First-principles data

crystal & space group & system & expt. & functional & calculated E_gap [eV] \\
\hline
triclinic NiTa2O6 & P-1 & - & - & PBEsol0 & 4.77 \\
monoclinic Pt3PdGeSi3 & Pm & +1% biaxial strain in the (010) plane, other dimensions held & - & GGA-PBEsol & 0.00 \\
trigonal InGa3Se3S & P3m1 & -2.4% biaxial strain in the (0001) plane, other dimensions held & - & HSE06@PBE & 1.88 \\
TaSnS2Se2 & - & free-standing 2D crystal & - & GGA-PBE & 0.00 \\
monoclinic MoSn2Se6 & C2/m & - & - & r²SCAN+rVV10 & 0.00 \\
Mo2SSe2Te & P3m1 & - & - & rSCAN & 0.45 \\
tetragonal RbAgSe & I4/mmm & - & - & PW91 & 1.49 \\
BiOBr & Pnma & - & BiOBr (P4/nmm): band gap = 2.87 eV & HSEsol & 3.57 \\
cubic BN & F-43m & - & band gap = 6.36 eV (cubic) & GGA-PBEsol & 4.28 \\
orthorhombic YScInN3 & Imm2 & - & - & GGA-PBEsol & 1.14 \\
tetragonal ScGaAl2N4 & P-42m & - & - & HSE06 hybrid DFT & 4.26 \\
O3-NaCoO2 & R-3m & +3% uniaxial strain along [1-100], other dimensions held & - & HSE06 hybrid DFT & 3.87 \\